Simulation summary

Formula; Symmetry; Case; experimental value; Method; Result
NdAgTi2O6; Cmcm; -; -; r²SCAN; "density 6.43 g/cm³; decomposition energy (negative if stable) 26 meV/atom"
GaNi2Zr2Sb; P-4m2; -; -; r²SCAN+rVV10; electron band mass 0.70 m_e
Cu2LaGe2; I4/mmm; -; -; r²SCAN; ΔEf -0.6 eV/atom
vanadium antimonate; Cc; -; VSbO4 (P42/mnm): density = 5980 kg/m³; r²SCAN+rVV10; "density 5.36 g/cm³; decomposition energy (negative if stable) 42 meV/atom; atomization energy per atom 5.29 eV/atom"
PdNiH2; R-3m; -; -; r²SCAN; ΔEf 0.0 eV/atom
TlNaHPO3; C2; -; -; HSE06; calculated smallest direct gap 5.23 eV
PtSrN; P42/mmc; -; -; r²SCAN; "ρph(300 K) along the best-conducting direction (r2SCAN) 3.29 uOhm cm; ρ_max/ρ_min over crystal directions in r2SCAN 29.97; Ziman resistivity ρe-ph at T = 77 K (r²SCAN) 0.69 uOhm cm; r2SCAN relative temperature coefficient of the electron-phonon resistivity, d(ln ρ)/dT, at 300 K 0.43 % per K; electron mean free time in the Drude model at 300 K 45.4 fs; unscreened plasma frequency ωp from the r²SCAN functional 4.71 eV"
mercury(I) molybdate; C2/c; -; -; HSE06; calculated band gap Eg 3.2 eV
WTeSe; Pnma; -; -; r²SCAN; total magnetic moment per atom 0.0 μB/atom
berlinite (aluminum orthophosphate); P3121; -; density = 2.56 g/cm³ (trigonal, single crystal, 298 K); r²SCAN+rVV10; "density 2.69 g/cm³; decomposition energy (negative if stable) -67 meV/atom; atomization energy per atom 6.00 eV/atom"
Tl2Rb3Cl5; P4/mmm; -; -; r²SCAN+rVV10; "lowest zone-centre optical mode frequency 14 1/cm; highest zone-centre phonon wavenumber with the longitudinal-optical (LO) correction 183 1/cm"
NaSbF6; P312; -; -; HSE06; "calculated smallest direct gap 7.77 eV; calculated Eg^SOC 7.70 eV"
ZnMgSi2O6; C2/c; -; -; r²SCAN; decomposition energy (negative if stable) 34 meV/atom
HfS; P63/mmc; -; -; r²SCAN; calculated band gap Eg 0.0 eV
KIn(CO3)2; R-3; -; -; HSE06, of the electrons alone, at long wavelengths; "linear birefringence 0.205; refractive index 1.583"
SbOCl; P21/m; -; -; HSE06; calculated band gap Eg 3.1 eV
HgAsO3; P-31m; -; -; r²SCAN+D4; "conduction-band density of states effective mass 0.23 m_e; minimum interband spacing to the next-higher band over near-edge electron states 3.63 eV; minimum directional electron effective mass 0.15 m_e; electron effective mass in the heaviest direction 0.30 m_e; interband spacing to the next-higher band at the electron band edge 3.75 eV; hole density-of-states effective mass 1.63 m_e"
Ca3Cd2; P4/mbm; wavelength: 633, thickness: 10; -; PBE; "lowest of the three principal plasma energies 3.86 eV; 633 nm reflectivity 81 %; −ε′/ε″ (633 nm) 2.28; CIELAB L* 91; colour coordinate a* -3; colour coordinate b* 9"
B2 MgY; Pm-3m; -; -; r²SCAN; intrinsic resistivity at 300 K 31 uOhm cm
Nb5Ga3; I4/mcm; -; band gap = 0 eV (tetragonal, a metal, no gap); r²SCAN; calculated band gap Eg 0.0 eV
LaLiS2; Fd-3m; -; -; r²SCAN; total magnetic moment per atom 0.0 μB/atom
CaSeBr; P21/c; -; -; vdW-DF-cx; ΔEf -1.7 eV/atom
BaBe2P2O8; P21/c; -; BaBe2P2O8 (minjiangite, P6/mmm): density = 3.507 g/cm³ (single crystal, X-ray density); r²SCAN; "density 3.55 g/cm³; decomposition energy (negative if stable) -59 meV/atom; atomization energy per atom 5.94 eV/atom"
CuBa; P63/mmc; compare: mixture; -; PBEsol; "volume V from the PBE functional revised for solids (PBEsol) 33.46 Å³ per atom; PBEsol formation enthalpy ΔHf at 0 K -0.035 eV/atom"
Au2RaSi2; I4/mmm; -; -; r²SCAN; total magnetic moment per atom 0.0 μB/atom
InSbO3; R3m; -; -; r²SCAN; ΔEf -1.6 eV/atom
MoTeSO8; P3m1; -; -; HSE06; calculated band gap Eg 2.8 eV
NbSe2Br2; P-1; -; -; r²SCAN+rVV10; "conduction-band density of states effective mass 2.72 m_e; minimum directional electron effective mass 0.60 m_e; electron effective mass in the heaviest direction 5.27 m_e; interband spacing to the next-higher band at the electron band edge 0.79 eV; hole density-of-states effective mass 3.72 m_e; smallest principal effective mass of holes 1.05 m_e"
In2LiP2; R-3m; gap: own, wavelength: 589, thickness: 500; -; r²SCAN with independent particles and r²SCAN's gap, where absorption reaches 1 per μm; optical absorption edge taken at α = 1 μm⁻¹ 1.20 eV
VNa2KO4; I-42m; no spin; -; r²SCAN+rVV10; atomic volume 15 Å³ per atom
CsLuMgS3; Cmcm; -; -; r²SCAN; atomic volume 28 Å³ per atom
Sn2ZnSrO6; R3; -; -; HSE06; calculated band gap Eg 3.1 eV